We ran r2SCAN meta-GGA on Rb3Y2(AsO4)3 in No. 15 and found that its bulk modulus K is 57 GPa. We ran r2SCAN+rVV10 on zirconium tungsten telluride (ZrWTe4) in No. 2 and found that its mass per unit volume is 7.66 g cm⁻³, its energy relative to the most stable decomposition products is 40 meV/atom, its atomization energy per atom is 4.61 eV atom⁻¹ and its total DOS at the Fermi energy is 0.32 per eV per atom. When YNiRuIr in Cm is calculated with r2SCAN meta-GGA, the net magnetization is 0.00 μ_B/atom. When Ba3Cu2O5 in Cmcm is calculated with r2SCAN meta-GGA, the formation enthalpy is -2.05 eV atom⁻¹. We ran r2SCAN+rVV10 on hafnium ruthenium tantalum oxide (HfRuTaO7) in No. 33 and found that its formation enthalpy is -2.56 eV atom⁻¹. When ordered SnSe0.5S0.5 in No. 11 is calculated with r2SCAN+rVV10, the net magnetization is 0.00 μ_B/atom. When Zr4Co2In4Sn intermetallic in No. 10 is calculated with r2SCAN meta-GGA, the G-modulus is 63 GPa and the tensile modulus is 156 GPa. When AgSbTe3 in No. 2 is calculated with r2SCAN+rVV10, the mass per unit volume is 6.91 g cm⁻³, the energy relative to the most stable decomposition products is 12 meV/atom, the atomization energy per atom is 2.77 eV atom⁻¹ and the total DOS at the Fermi energy is 0.15 per eV per atom. We ran r2SCAN+rVV10 on Rh2SbTe6 in No. 148 (no spin) and found that its mass per unit volume is 7.69 g cm⁻³, its atomization energy per atom is 3.62 eV atom⁻¹ and its total DOS at the Fermi energy is 0.28 per eV per atom. When terbium iron carbide (TbFeC) in No. 131 is calculated with r2SCAN meta-GGA, the atomic volume is 16.1 Å³/atom. When palladium cobalt antimonide (Pd2CoSb) in No. 139 is calculated with r2SCAN meta-GGA, the largest local moment is 2.11 Bohr magnetons, the magnetisation μ_0M is 0.00 T, the Fermi-level spin polarization magnitude is 0.00 % and the ferromagnetic stabilization energy relative to the lowest competing magnetic order is -33 meV per magnetic atom. When barium nickel arsenide (Ba2NiAs2) in No. 64 is calculated with r2SCAN meta-GGA, the formation enthalpy is -0.96 eV atom⁻¹. When V2Pd5Cu intermetallic in No. 65 is calculated with r2SCAN meta-GGA, the largest local moment is 1.76 Bohr magnetons, the magnetisation μ_0M is 0.02 T, the Fermi-level spin polarization magnitude is 2 % and the ferromagnetic stabilization energy relative to the lowest competing magnetic order is -92 meV per magnetic atom. We ran r2SCAN+rVV10 on gallium bismuth phosphide (Ga5BiP4) in No. 1 and found that its atomic volume is 21.5 Å³/atom. We ran r2SCAN meta-GGA on nickel titanium vanadium nitride (NiTi2V2N3) in No. 164 and found that its formation enthalpy is -1.19 eV atom⁻¹. When TaFe3 intermetallic in No. 63 is calculated with r2SCAN meta-GGA, the anisotropy field μ0H_A (self-consistent r2SCAN) is 8.0 T, the self-consistent r2SCAN magnetic hardness parameter is 1.77, the upper bound on (BH)_max from self-consistent r2SCAN is 323 kJ/m³ and the magnetization μ_0M (r2SCAN) is 1.27 T.